[r2SCAN+rVV10] BNH (C2/m, No. 12): mass density = 1.60 g/cc, E_coh = 5.31 eV atom⁻¹
[r2SCAN+rVV10] HgGa2Ge2Si4Se2 (P-3m1): mass density = 4.86 g/cc, signed distance to the hull of all other phases (positive above) = 39 meV atom⁻¹, E_coh = 3.81 eV atom⁻¹
[r2SCAN+rVV10] KAuS (Cmcm, No. 63): mass density = 5.65 g/cc, signed distance to the hull of all other phases (positive above) = -22 meV atom⁻¹, E_coh = 3.45 eV atom⁻¹
[DFT (r2SCAN)] GaAlSb2 (P-4m2): mass density = 4.84 g/cc, signed distance to the hull of all other phases (positive above) = 3 meV atom⁻¹, E_coh = 3.12 eV atom⁻¹